Computed values

At the HSE level, a silicon dangling bond back-bonded to three carbon atoms near the interface of SiO₂ on the polar basal faces of 4H-SiC (model #3) (0.6 Å into the 4H-SiC from interface 1, the Si face, (0001), of 4H-SiC against SiO2, total charge 0, reaction: Si• + HCl → Si-Cl + H) (remark: one path at one site in one model; not checked against measurements) shows a ΔE of reaction, isolated reactants to isolated products of 0.18 eV.
At the HISS level, a Si dangling bond with three Si back-bonds in the near-interface region of Si(001) covered by HfO₂ (0.7 Å into the Si from interface 2, the lower (001) face of Si against HfO2, total charge 0, reaction: Si• + H2 → Si-H + H) (remark: one path at one site in one model; the bonds that change differ from those named; the same calculation in HSE06 missed its lab check) shows a ΔE of reaction, isolated reactants to isolated products of 1.02 eV.
At the r²SCAN level, an Si2=N• dangling bond near the Si₃N₄/polar Al₀.₂₅Ga₀.₇₅N interfaces (5.5 Å into the amorphous Si3N4 from interface 1, the metal face, (0001), of Al0.25Ga0.75N against Si3N4, total charge 0, reaction: N• + H2 → N-H + H) (remark: one path at one site in one model; not checked against measurements) shows a ΔE of reaction, isolated reactants to isolated products of 0.03 eV.
According to LC-ωPBE, a dangling bond on a Si atom back-bonded to two Si atoms and one Ge atom near the interface of nitrided SiO₂ with Si₀.₇₅Ge₀.₂₅(110) pseudomorphically strained to Si (0.9 Å into the Si0.75Ge0.25 from interface 2, total charge 0, reaction: Si• + H2 → Si-H + H) (remark: one path at one site in one model; the same calculation in HSE06 missed its lab check) has a ΔE of reaction, isolated reactants to isolated products of 0.96 eV.